Simulation summary

According to r2SCAN meta-GGA, MgGa26N27 (F-43m) has a compression modulus of 192 GPa.

According to r2SCAN+rVV10, SrCuP (P63/mmc) has a compression modulus of 75 GPa.

At the r2SCAN+rVV10 level, Tl2LaCl5 (Pnma) shows a compression modulus of 26 GPa.

At the r2SCAN+rVV10 level, Ag3F2 (P63/mmc) shows a compression modulus of 97 GPa.

At the r2SCAN+rVV10 level, CsGaRhRuO6 (C2221) shows a compression modulus of 61 GPa.

According to r2SCAN+rVV10, MgBe3Te4 (Pmn21) has a compression modulus of 54 GPa.

At the r2SCAN meta-GGA level, Li13Zn11N12 (Pmm2) shows a compression modulus of 123 GPa.

At the r2SCAN+rVV10 level, Sb3Te2S (P-3m1) shows a compression modulus of 31 GPa.

According to r2SCAN+rVV10, RbTaW2Se6 (P-62m) has a compression modulus of 41 GPa.

According to r2SCAN meta-GGA, PbGaSbO4 (P42/m) has a compression modulus of 77 GPa.

According to r2SCAN+D4, (As4S6)(S8)3 (P1) has a compression modulus of 8 GPa.

According to r2SCAN meta-GGA, Sr16AcBi8Sc7O48 (P-1) has a compression modulus of 135 GPa.

At the r2SCAN+rVV10 level, Li2W5S12 (P2) shows a compression modulus of 34 GPa.

According to r2SCAN meta-GGA, Hf2MnAl3 (R-3m) has a compression modulus of 121 GPa.

At the r2SCAN meta-GGA level, RbSc6N3S4 (P-3m1) shows a compression modulus of 114 GPa.

At the r2SCAN+rVV10 level, Li3Ga3SiTe4Se4 (P2) shows a compression modulus of 33 GPa.